DFT results

According to HSE06 on r2SCAN geometries, an O atom (bonded to 2 In and 1 Ga; 3.29 Å from the defect) at an O vacancy (charge 0; the missing O was bonded to 2 Ga and 1 Zn; nearest metals Zn at 1.4 Å, Ga at 1.7 Å, Ga at 2.8 Å, Ga at 3.6 Å and In at 3.7 Å) in InGaZnO4 (amorphous, low density, 5.24 g/cm³) (remark: such values missed their lab check; a learned potential made the glass) has a quadrupole coupling C_Q of ¹⁷O of 5.06 MHz.